Calculated properties

compound & space group & case & theory & result & experiment \\
\hline
WFeP & Pnma & (010) surface & learned potential, on a structure that it relaxed and DFT didn't & C adsorption energy from a machine-learned potential (structure relaxed with the same potential) 0.83 eV; O adsorption energy from a machine-learned potential (structure relaxed with the same potential) -1.86 eV; ΔE_ads(C*) − ΔE_ads(O*) (MLFF energies, MLFF-optimised structures) 2.69 eV & - \\
rhombohedral MgNbF6 & - & - & r²SCAN, for its lowest face & surface formation energy per unit area 0.32 J m⁻²; ionisation potential (IP) of the facet 4.87 eV & - \\
KNi2Cu2Sn2 & R-3m & (0001) surface & r²SCAN & electron work function 1.79 eV & - \\
Y2O3 with a vacant 4-coordinated lattice site at Δμ(O) = −2 eV & - & - & VASP (PBEsol, Makov-Payne) & trap depth of the first electron 2.10 eV; lattice relaxation energy for the first electron 0.827 eV; vertical trap depth of the first electron 2.92 eV; effective correlation energy U 0.949 eV; binding energy (BE) 0.000 eV & - \\
Y2Rh3Ge & R-3m & (01-12) surface, another cut & r²SCAN+rVV10 & electron work function 3.75 eV & - \\
KLuSnO4 & Pnma & - & r²SCAN+rVV10 & ΔEf -2.63 eV/atom & - \\
Ir5SiSb2 & I4/mcm & - & r²SCAN & ΔEf 0.14 eV/atom & - \\
Ba3Al2Si2H2 & R-3m & (0001) surface & r²SCAN+rVV10 & electron work function 2.51 eV & - \\
Hf3Nb2Ga3 & P63/mcm & - & r²SCAN & ΔEf -0.54 eV/atom & - \\
Tb5MgNi2 & I4/mcm & - & r²SCAN & mass density 7.71 g cm⁻³; E_compound − E_competing phases 59 meV per atom; N(EF) 0.91 per eV per atom & - \\
KHf4Os3Au2 & P4/mmm & - & r²SCAN & ΔEf -0.58 eV/atom & - \\
BaSeS & Cc & - & r²SCAN+rVV10 & mean atomic volume 31.2 Å3/atom & - \\
C: diamond with 1 Si added and 2 C removed, structure 3f4c45 & - & - & our DFT code (PBEsol) & energy relative to the starting structure -4.62 eV & - \\
SrAl2 & Imma & - & r²SCAN & mass density 3.13 g cm⁻³; E_compound − E_competing phases -8 meV per atom; cohesion energy 3.29 eV/atom; N(EF) 0.17 per eV per atom & density 3.12 g/cm³ (orthorhombic) \\
Th4Rh4PbSn & P4/m & - & r²SCAN & mass density 11.97 g cm⁻³; E_compound − E_competing phases 3 meV per atom; cohesion energy 6.07 eV/atom; N(EF) 0.61 per eV per atom & - \\
GeSi6C7 & Cmc21 & - & HSE & calculated VBM–CBM gap 3.02 eV & - \\
TmCuGa3 & I4mm & - & r²SCAN & mass density 8.54 g cm⁻³; E_compound − E_competing phases -13 meV per atom; N(EF) 0.18 per eV per atom & - \\
Si: the Si(001) surface with 4 Cl and 2 Si added, structure 276022 & - & - & our DFT code (PBEsol) & energy relative to the starting structure -0.77 eV & - \\
NaBaAs & P4/nmm & (001) surface & HSE06, with the vacuum from r²SCAN+rVV10 & ionization energy (HSE06) 2.20 eV; electron affinity (EA) from the HSE06 hybrid functional 1.19 eV & - \\
Y3Si5/Si interface at a doping concentration of 3 × 10²⁰ cm⁻³ & - & - & PBEsol interface lineup with HSE06 bulk band edges including spin-orbit coupling & n-type Schottky barrier height 0.363 eV & - \\
Zn2OF2 & P-3m1 & - & r²SCAN+rVV10 & ΔEf -2.14 eV/atom & - \\
CdInIO6 & P42nm & - & HSE06+D3 & mean atomic volume 12.4 Å3/atom & - \\
YNiGe2 & Cmcm & - & r²SCAN & mean atomic volume 17.6 Å3/atom & - \\
LaTh2 & P6/mmm & (11-20) surface & GGA-PBE & surface energy σ 0.87 J m⁻² & - \\
Zr2Os3Ir & P63/mmc & - & r²SCAN & mean atomic volume 16.8 Å3/atom & - \\
[Zn2(adc)₂(dabco)] (adc = acetylenedicarboxylate) & - & - & our DFT code (PBE-D3) & CF4 binding energy 19.8 kJ mol⁻¹; NF3 binding energy 18.5 kJ mol⁻¹; largest cavity diameter 6.91 angstrom; PLD 5.7 angstrom & - \\
InGa(BO3)2 & R-3 & - & r²SCAN+rVV10 & ΔEf -2.37 eV/atom & - \\
LuNiB4 & Cmmm & - & GGA-PBE & mean atomic volume 9.3 Å3/atom & - \\
NbPS & Immm & H(i) center & r²SCAN & H–host binding energy for a single guest atom -1.32 eV; relaxation volume Ω_rel of an interstitial hydrogen atom 4.3 Å3; difference in total cell magnetic moment (with minus without one interstitial H atom) 0.00 Bohr magnetons & - \\
LaBe3N3 & Pm-3n & - & r²SCAN & magnetization M 0.00 μ_B/atom & - \\
BaPd2Ga2 & I4/mmm & - & r²SCAN & mean atomic volume 22.1 Å3/atom & - \\
Pd13Tl3 & Im-3m & - & r²SCAN & ΔEf -0.16 eV/atom & - \\